Simulation summary

Compound & Space group & System & Functional & Remark & Result \\
\hline
Ti adsorbed on free-standing monolayer 1T-ZrSe$_2$ & - & - & r2SCAN+rVV10 & such values missed their lab check & (−1/0) CTL above the VBM 0.89 eV; (−1/0) CTL below the CBM -0.04 eV; defect level ε(0/-1) with respect to the vacuum level -5.10 eV; (−2/−1) CTL above the VBM 1.15 eV; (−2/−1) CTL below the CBM -0.31 eV; defect level ε(-1/-2) with respect to the vacuum level -4.84 eV \\
amorphous In-Ga-Zn-O (In:Ga:Zn = 3:1:1) & - & O atom (bonded to 1 In and 2 Ga at 1.80 to 2.11 Å), defect-free, quenched sample 3 & r²SCAN & such values missed their lab check; a learned potential made the glass & ¹⁷O NMR quadrupolar coupling parameter C_Q 3.96 MHz; η$_Q$ 0.29 \\
pristine surface of amorphous InGaZnO$_4$ & - & surface Zn atom (bonded to 3 O, and to O of the adsorbate; 1.6 Å below the adsorbate-free surface's top heavy atom) beside adsorbed atomic O, coverage 0.86 per nm² & r2SCAN ΔSCF on r2SCAN+rVV10 geometries & its lab check passed, but had no case like this; one small patch, and a learned potential made the glass; its calibration, in a metal, may not carry over; a bond of the surface opens & binding energy E$_b$ of the zinc 2p3/2 level with respect to the vacuum level of the surface without adsorbates (calibrated to one measured line) 1027.91 eV \\
tetragonal TaAl$_3$ & I4/mmm & (110) cleavage, D022 structure & r²SCAN & this method missed its lab check; leaves out plastic flow and lattice trapping & Griffith K_Ic for the least tough crack-front direction 0.98 MPa m^0.5; maximum Griffith mode-I fracture toughness over crack-front directions 1.03 MPa m^0.5 \\
amorphous form of AlOF & - & reaction Al* + 3 F* + 3 CH3OH(g) → Al vacancy + Al(OCH3)3(g) + 3 HF(g) at a top Al atom (originally bonded to 4 F and 2 O), in a rebuilt form of the surface, 1.39 nm² cell & ωB97M-V//r2SCAN+rVV10 & r2SCAN+rVV10 missed its lab check on which materials etch; one site of one small amorphous model & overall reaction energy per atom removed 6.90 eV \\
I⁻ coordination to aqueous [Ni(H$_2$O)$_6$]²⁺ forming [NiI(H$_2$O)$_5$]⁺ and releasing H$_2$O & - & - & PBE0-D3(BJ)/SMD//B3LYP-D4 with no outer waters & the same calculation in ωB97M-V/SMD missed its lab check; the method's mean absolute error on like measurements is 8.8 log units & binding constant expressed as log10 K at 25 °C 4.6 \\
aqueous Nb-O scission with the HF/H3O⁺ pair as the etchant (NbO(OH)2-ONbO(OH)2 cluster for Nb2O5) & - & 3 additional explicit water molecules, 1 M preassociated etchant, incoming ligand binds to the metal first & ωB97M-V/C-PCM//B3LYP-D4 & this method missed its lab check; includes the metal's uptake of water; the metal may hold too few waters; forms with a further bridge, which can be much lower, were left out & relative Gibbs energy of the pre-reactive complex (25 °C, separated reactants as zero) -48.5 kJ/mol; G$_{rel}$ of the Nb–F bond-forming, H-transfer transition state TS1 (25 °C, zero at separated reactants) -33.1 kJ/mol; ΔG(separated reactants → intermediate) at 25 °C, with the bond still intact and a new ligand other than water on the metal -98.4 kJ/mol; ΔG‡(TS2) with respect to the separated reactants for Nb–O bond scission at 25 °C -62.0 kJ/mol; relative Gibbs energy of the post-reaction complex (25 °C, separated reactants as zero) -83.9 kJ/mol \\
amorphous In-Ga-Zn-O (In:Ga:Zn = 1:3:6) & - & O atom (bonded to 2 Ga and 1 Zn; 3.03 Å from the defect) at an O vacancy (charge 0; the missing O was bonded to 2 Ga and 1 Zn; nearest metals Ga at 1.3 Å, Ga at 1.7 Å, Zn at 2.3 Å, Ga at 3.1 Å and Zn at 3.1 Å) & r²SCAN & such values missed their lab check; a learned potential made the glass & ¹⁷O NMR quadrupolar coupling parameter C_Q 5.40 MHz; η$_Q$ 0.56 \\
gas-phase reaction Ge(vinyl)Cl3 → GeHCl3 + C2H2 & - & - & ωB97M(2)//PBE0-D3(BJ) & not checked against measurements & Δ‡H at 298 K (one step) 408.7 kJ/mol \\
cubic AlP & F$\bar{4}$3m & Sb_P at the (111) intrinsic stacking fault, charge 0 & r2SCAN (VASP) & - & relaxation volume far from the fault 15.0 Å^3 \\
clean copper (111) surface & - & reaction HfCp(NMe2)3 → C11H22HfN3* + H* (by C-H scission; HfCp(NMe2)3 = (cyclopentadienyl)tris(dimethylamido)hafnium) at a full inhibitor layer of hexafluoroacetylacetone (enol) (bound by Hhfac → C5HO2F6* + ½ H2; 2.7 per nm²), less one molecule per cell,, 1.48 nm² cell, gas at 10 Pa & transition-state theory on r2SCAN+rVV10 & not checked against measurements; an unconfirmed saddle; the inhibitors move aside, over an unknown barrier; with estimated vibrations & Arrhenius parameter E$_a$ for the rate constant from the adsorbed state at 250 °C 0.43 eV; log10 of the prefactor of the reaction from the adsorbed state in s⁻¹ at 250 °C 12.7; log10 of the forward rate constant from the adsorbed state (s⁻¹) at 250 °C 8.6; log10 of the reactive sticking probability at 250 °C -0.1 \\
amorphous In-Ga-Zn-O (In:Ga:Zn = 10:1:1) & - & O atom (bonded to 2 In and 1 Ga; 3.61 Å from the defect) at an O vacancy holding one H (charge -1; as H on metal; the missing O was bonded to 3 In; nearest metals In at 2.1 Å, In at 2.2 Å, In at 2.4 Å, Ga at 2.9 Å and In at 3.5 Å) & r²SCAN & such values missed their lab check; a learned potential made the glass; it may ionize in a larger cell; metals trap two of the electrons, and in HSE06 such forms are almost never as stable as charge +1; includes a lasting rearrangement of the glass & ¹⁷O NMR quadrupolar coupling parameter C_Q 3.82 MHz; η$_Q$ 0.34 \\
tetragonal BaTiO3 & P4mm & Sb on Ti's site, with the pure elements as reservoirs & r2SCAN with HSE06 band edges & the perfect host is probably unstable at 0 K; not checked against measurements & formation energy with the Fermi level at midgap 4.89 eV; most stable charge state with the Fermi level at midgap 1 e \\
gaseous N(CH3)3 & - & 10 Pa in 100 Pa of N2 & unimolecular rate theory on ωB97M(2)//PBE0-D3(BJ) & the same calculation in ωB97M-V missed its lab check on main-group rates & log10 of an upper bound on the summed rates of all one-step unimolecular decomposition channels in s⁻¹ at 100 °C -27.0; log10 of an upper bound on the summed rates of all one-step unimolecular decomposition channels in s⁻¹ at 200 °C -17.1; log10 of an upper bound on the summed rates of all one-step unimolecular decomposition channels in s⁻¹ at 300 °C -10.7; log10 of an upper bound on the summed rates of all one-step unimolecular decomposition channels in s⁻¹ at 400 °C -6.2; T at which k$_{uni}$,max = 0.01 s⁻¹ (upper bound, all one-step unimolecular decomposition channels) 540 °C \\
the gas-phase reaction CH2CHCHCH2 → CH2CCCH2 + H2 & - & - & CCSD(T)//PBE0-D3(BJ) & not checked against measurements & ΔH$_r$(T = 298 K) 212.4 kJ/mol \\
Si(111), with one H on each top Si atom & - & recoil ejection of SiH from the surface, kick 25° from the outward normal at a random open azimuth to the group SiH as a whole, which has 3 Si-Si bonds to the surface and whose Si lies 1.50 Å below the highest atom, 1.15 nm² cell at 0 K & r²SCAN & - & mean length of its Si-Si bonds to the surface (before the kick) 2.35 Å; Si-H bond length within the group (before the kick) 1.50 Å; pre-recoil total Bader charge of the fragment 0.05 e \\
gaseous BiPh3 & - & name: triphenylbismuth & ωB97M-V//ωB97X-D3(BJ) & the ion is at best metastable & Bi(6p) character of the attached electron's orbital at the anion's equilibrium geometry 48 %; C(2p) character of the attached electron's orbital at the anion's equilibrium geometry 35 %; C(2s) character of the attached electron's orbital at the anion's equilibrium geometry 9 %; weight of the relaxed anion's excess-electron orbital outside the span of the occupied free-atom shells 5 %; r$_{rms}$ (added-electron orbital, anion at its optimized geometry) 2.7 Å \\
Ge on Mo's site in free-standing monolayer 2H-MoSe2 & - & - & r2SCAN+rVV10 & such values missed their lab check & (−2/−1) CTL above the VBM 1.66 eV; (−2/−1) CTL below the CBM -0.09 eV; defect level ε(-1/-2) with respect to the vacuum level -3.92 eV \\
amorphous In-Ga-Zn-O (In:Ga:Zn = 2:2:1) & - & O atom (bonded to 3 In and 1 Ga; 3.91 Å from the defect) at interstitial H (charge +1; as a hydroxyl; nearest metals In at 2.6 Å, In at 2.8 Å, In at 2.9 Å, In at 3.0 Å and Ga at 3.1 Å) & HSE06 on r2SCAN geometries & such values missed their lab check; a learned potential made the glass & ¹⁷O NMR quadrupolar coupling parameter C_Q -1.91 MHz \\
polar orthorhombic (Pca21) HfO2 with Ti on 6.25% of the cation sites & - & (111) film at -1% biaxial strain, one quasi-random Hf30Ti2O64 cell, single domain, axis 1 the long one and 3 along the polarization as counted from fluorite & DFT-LDA & not checked against measurements & piezoelectric coefficient e$_{33}$ -1.65 C m⁻²; piezoelectric coefficient e$_{31}$ -1.29 C m⁻²; piezoelectric coefficient e$_{32}$ -1.50 C m⁻²; piezoelectric coefficient e$_{15}$ -0.19 C m⁻²; piezoelectric coefficient e$_{24}$ 0.77 C m⁻² \\
process e⁻ + Y(NH$_2$)$_3$ → Y(NH$_2$)$_2$⁻ + NH$_2$ (DEA, gas phase) & - & - & r2SCAN-D4//ωB97X-D3(BJ) & not checked against measurements & reaction threshold energy from thermochemistry at 0 K 3.41 eV \\
a-In-Ga-O (In:Ga = 3:1) containing an H_i defect & - & 180-atom sample no. 1 & r²SCAN & a learned potential made the glass; not checked against measurements & E$_{mean}$ over all O sites − E$_{min}$ (lowest found), charge state +1 0.83 eV; σ$_E$ over all O sites, q = +1 0.36 eV \\
a 4-atom Cu cluster on bare β-Si3N4(0001) & - & lowest flat-lying form & r2SCAN+rVV10 & the surface is metastable, as it has a lower form & minimum Cu-Cu interatomic distance in the cluster 2.37 Å; minimum distance to surface N atoms 1.89 Å; Bader net charge on the supported cluster (positive = electron-deficient) 0.96 e; cluster-projected net spin moment, Hirshfeld scheme 1.0 μ_B; metal–support adhesion energy of the whole cluster, with the free cluster held in its adsorbed shape (positive if bound) 9.50 eV \\
GaAs (F-43m) with Si on 6.25% of the As sites (1.4×10²¹ cm⁻³) & - & periodic array of neutral dopants, at the undoped r2SCAN lattice, no spin-orbit coupling & TASK on r2SCAN geometries & not checked against measurements & impurity potential seen by holes 0.29 eV from E$_V$ at a crystal momentum transfer of 0.78 Å⁻¹ (rms matrix element × V$_{cell}$) 93 eV Å³ \\
trisilylamine adsorbed on amorphous Al2O3 with 7.2 F per nm² & - & coverage 0.90 per nm², intact & r2SCAN+rVV10 & one small patch, and a learned potential made the glass; the surface is metastable, as it has a lower form & Bader net charge on the adsorbed molecule or its fragments 0.07 e; adsorption-induced change in vacuum level, ΔE$_{vac}$ -1.00 eV \\
cubic MgO & Fm$\bar{3}$m & N substituting for O (N$_{\mathrm{O}}$), charge -1, no free-carrier scattering, 1e20 defects/cm³ & PBEsol (partly with r2SCAN force constants) + T-matrix and Boltzmann transport & the same calculation in r2SCAN missed its lab check on dopants that give free carriers; the defect's scattering is probably a little low & 300 K lattice thermal conductivity with phonon MFPs boundary-limited to 20 nm 18.8 W m⁻¹ K⁻¹; 300 K lattice thermal conductivity with phonon MFPs boundary-limited to 100 nm 31.2 W m⁻¹ K⁻¹; 300 K lattice thermal conductivity with phonon MFPs boundary-limited to 1000 nm 42.5 W m⁻¹ K⁻¹ \\
C5H5* → cyclo[CCHCHCHCH]* + H* on Co/Si-terminated CoSi(100) & - & - & harmonic transition-state theory on optB88-vdW//rev-vdW-DF2 & the same calculation in rev-vdW-DF2 missed its lab check on barriers; the barrier may be too low, as DFT didn't follow the whole path & 200 °C forward rate constant, log10(k/s⁻¹) 0.3; 300 °C forward rate constant, log10(k/s⁻¹) 2.5; 400 °C forward rate constant, log10(k/s⁻¹) 4.0; log10 of the reverse reaction rate per site in s⁻¹ at unit coverages and 300 °C 5.8 \\
cubic W & Pm$\bar{3}$n & H interstitial (H$_{\mathrm{i}}$), under 1 bar of H2, if no compound forms & PBEsol on rescaled r2SCAN geometries & - & base-10 logarithm of the solid solubility of hydrogen at 100 °C in atoms per matrix atom -8.4; base-10 logarithm of the solid solubility of hydrogen at 400 °C in atoms per matrix atom -6.1; base-10 logarithm of the solid solubility of hydrogen at 800 °C in atoms per matrix atom -5.0 \\
non-crystalline Ta$_2$O$_5$ with 4.7 surface OH groups per square nanometer & - & reaction O-H* + HfCl4 → O-HfCl3* + HCl at a full inhibitor layer of acetylacetone (enol) (bound by Hacac + OH* → C5H7O2* + H2O; 3.1 per nm²), 1.27 nm² cell & r2SCAN+rVV10 & not checked against measurements; one patch of a glass that a learned potential made; the slab has a lower form & apparent activation energy relative to the separated reactants -1.12 eV; reaction barrier from the adsorbed state 0.75 eV; ΔE$_{TS}$, inhibited minus uninhibited surface, each at its best site 0.26 eV; E(adsorbed products) − E(separated reactants) -1.83 eV; reaction energy from the separated reactants to the separated products -1.45 eV \\
reaction Si(CH3)3(N(CH3)2)* → Si(CH3)2(N(CH3)2)* + CH3* on Mo(110) & - & - & harmonic transition-state theory on rev-vdW-DF2 & this method missed its lab check on barriers & 200 °C forward rate constant, log10(k/s⁻¹) 6.6; 300 °C forward rate constant, log10(k/s⁻¹) 7.4; 400 °C forward rate constant, log10(k/s⁻¹) 8.0; log10 of the reverse reaction rate per site in s⁻¹ at unit coverages and 300 °C -4.1; log10 of the reaction probability per gas-surface collision at 300 °C -1.5 \\
isolated slab with 8 metal-atom layers built from bulk ferroelectric Pca21 ZrO$_2$ in the (111) orientation & - & polar axis c, with 4 H2O taken up on each face and 1 × (H⁺ taken off on the positive face and H⁺ added on the negative face) per 46 Å² cell & r2SCAN+rVV10 & not checked against measurements & d$_{avg}$(OH–cation) for 2-fold coordination at the negative polar surface 2.22 Å; average QTAIM charge of OH with 2 cation neighbors at the surface with negative polarization charge -0.71 e; mean Bader charge of H2O bound to no cations (at the polarization's negative face) -0.01 e; average cation–H$_2$O bond length for 1-fold coordinated H$_2$O on the negative polar surface 2.36 Å; mean net charge from Bader analysis of H$_2$O with 1 cation neighbour on the polarisation's negative face 0.00 e \\
ZrO$_2$ (polar orthorhombic, No. 29) doped with Sc and Nb on 6.25% and 6.25% of the cation sites respectively & - & stress-free, one quasi-random Zr28Sc2Nb2O64 cell, uniform polarization reversal with the polar and spacer layers swapping roles & r2SCAN+rVV10 & - & average anion displacement relative to the cations 0.572 Å; Z* of an anion averaged over its travel -1.98 e \\